First-principles data

At the PBEsol+SOC level, Co3PtAl4 in R3 (remark: doubtful: it includes the strain energy of another functional's geometry) shows a formation energy referenced to the P213 phases of PtAl and CoAl of 12.66 meV/atom.